At the PET-OMat-S (machine-learned potential) level, MgNi2AgGe2 in Pmn2_1, orthorhombic shows a modulus of rigidity (Hill average) of 20.38 GPa and a Young's modulus (Voigt–Reuss–Hill average) of 57.33 GPa.